First-principles data

* Mg2Ge3O8 in P63mc, #186, point defect V_{Mg} (q = 0) (6-fold site), 26-atom cell, from the pure elements: revTPSS (remark: doubtful: it includes the strain energy of another functional's geometry) E_f 9.50 eV
* ScCu3Ga2 in P63/mmc, #194, (10-10) surface plane, 10.7 Å film: SOGGA (remark: doubtful: it includes the strain energy of another functional's geometry) surface energy σ 1.74 J/m2
* PdPtSb2 in P-3m1, #164, point defect Pd_{Sb} (q = 0), 36-atom cell, from the pure elements: HSE06 hybrid DFT (remark: doubtful: it includes the strain energy of another functional's geometry) E_f 0.99 eV
* LaInO in P4/nmm, #129, (100) surface plane, 6.1 Å film: r²SCAN+D4 surface energy σ 0.84 J/m2